Compound	Symmetry	Case	Method	Remark	Result	lab value
YNaSTe	R3m	-	optB86b-vdW	-	calculated direct band gap 2.009 eV	-
stannite Cu2ZnSiTe4	I-42m	+1.5% uniaxial strain along [110]	B3LYP	-	calculated direct band gap 1.184 eV; strain energy 1.315 meV per atom; tension-positive uniaxial stress 0.974 GPa	unstrained Cu2ZnSiTe4 (stannite, I-42m): band gap 1.47 eV (300 K, direct)
LaZnSi3	I-4m2	-	PBEsol	-	K0 87 GPa	-
Ti3AlC	Pm-3m	-1.2% biaxial strain in the (001) plane	PBEsol	-	cell volume per atom 14 A^3/atom	-
InGa4AlSb6	P3m1	-	SOGGA	-	frequency of the lowest Γ-point optical mode (negative values denote imaginary frequencies) 25.29 cm⁻¹	-
LuCo2Ge2	I4/mmm	+3% uniaxial strain along [001], other dimensions held	r²SCAN	-	calculated band-gap energy 0.0 eV	-
ZnCd3Te4	P3m1	-	PBEsol+U	doubtful	orientationally averaged electronic relative permittivity εr,∞ 9.361; isotropically averaged refractive index n(λ → ∞) 3.060	-
TaPt3	Pm-3m	on the lattice of TaRu3	r²SCAN	-	resistivity ρ at 300 K 46 μΩ-cm	-
HfMoSi2C4	P3m1	+2% biaxial strain in the (0001) plane	SOGGA11	-	cell volume per atom 13 A^3/atom	-
NbIrLi	P-62m	on the lattice of NbIrZn	HSE06	doubtful	density of states within about 0.2 eV of the Fermi energy 0.630 states/eV per atom	-
CsAuZnTeSe	C2/m	-	HSE06	-	mean Se–neighbor distance (3 nearest neighbors) 2.482 angstrom; mean Te–neighbor distance (3 nearest neighbors) 2.671 angstrom	-
CdSnSeTe	R3m	on the lattice of CdZnSeTe	PBEsol	doubtful: a control may not isolate what it is meant to, or may not be quite as described	density of states within about 0.2 eV of the Fermi energy 0.564 states/eV per atom; avg. Fermi velocity vF 5.083 10⁵ m/s	-